Computed values

Calculations on the reaction SiMe3(NMe2) → C5H14NSi* + H* (by C-H scission; SiMe3(NMe2) = (dimethylamino)trimethylsilane) on clean (10-10) surface of ruthenium (A = 0.92 nm², P = 10 Pa) with transition-state theory on optB88-vdW//r2SCAN+rVV10 (remark: r2SCAN+rVV10 missed its lab check on sticking probabilities; assumes that the H is carried off; its electronic state is in doubt; r2SCAN+rVV10's magnetism here may be an artefact) yield a log10 of the site-normalized net reaction rate in s⁻¹ at 150 °C, with competing channels neglected of 4.4, a log10 of the site-normalized net reaction rate in s⁻¹ at 250 °C, with competing channels neglected of 4.3, a log10 of the site-normalized net reaction rate in s⁻¹ at 350 °C, with competing channels neglected of 4.3 and a log10 of the site-normalized net reaction rate in s⁻¹ at 450 °C, with competing channels neglected of 4.3.
Calculations on the reaction O-H* + Hf(MeCp)2Me2 → O-Hf(MeCp)Me2* + MeCpH (Hf(MeCp)2Me2 = dimethylbis(methylcyclopentadienyl)hafnium) on β-Si3N4(0001) with 6.0 OH and 6.0 NH per nm² (1.50 nm² cell, gas at 10 Pa) with transition-state theory on rev-vdW-DF2//r2SCAN+rVV10 (remark: this method missed its lab check on sticking probabilities; a lower path may exist; the slab has a lower form; with estimated vibrations) yield a log10 of the site-normalized net reaction rate in s⁻¹ at 150 °C, with competing channels neglected of -13.8, a log10 of the site-normalized net reaction rate in s⁻¹ at 250 °C, with competing channels neglected of -11.5, a log10 of the site-normalized net reaction rate in s⁻¹ at 350 °C, with competing channels neglected of -9.9 and a log10 of the site-normalized net reaction rate in s⁻¹ at 450 °C, with competing channels neglected of -8.8.
With transition-state theory on rev-vdW-DF2//r2SCAN+rVV10, we obtain for the reaction aniline → C6H6N* + H* (by C-H scission) on clean (110) surface of molybdenum (A = 1.12 nm², P = 10 Pa) (remark: this method missed its lab check on sticking probabilities; assumes that the H is carried off; with estimated vibrations) a log10 of the site-normalized net reaction rate in s⁻¹ at 150 °C, with competing channels neglected of 4.2, a log10 of the site-normalized net reaction rate in s⁻¹ at 250 °C, with competing channels neglected of 4.4, a log10 of the site-normalized net reaction rate in s⁻¹ at 350 °C, with competing channels neglected of 4.3 and a log10 of the site-normalized net reaction rate in s⁻¹ at 450 °C, with competing channels neglected of 4.3.
Calculations on the reaction hexyne → C6H9* + H* (by C-H scission; hexyne = 3-hexyne) on amorphous WO3 surface bearing 4.1 OH groups per square nanometer, a model of the native oxide on W metal (A = 1.46 nm², P = 10 Pa) with transition-state theory on r2SCAN+rVV10 (remark: this method missed its lab check on sticking probabilities; a by-product's leaving isn't counted; a lower path may exist; a spin crossing wasn't calculated; its electronic state is in doubt; one patch of a glass that a learned potential made; the product can fall back, so it assumes a further step that takes 1 s; with estimated vibrations) yield a log10 of the site-normalized net reaction rate in s⁻¹ at 150 °C, with competing channels neglected of -22.6, a log10 of the site-normalized net reaction rate in s⁻¹ at 250 °C, with competing channels neglected of -21.0, a log10 of the site-normalized net reaction rate in s⁻¹ at 350 °C, with competing channels neglected of -20.0 and a log10 of the site-normalized net reaction rate in s⁻¹ at 450 °C, with competing channels neglected of -19.3.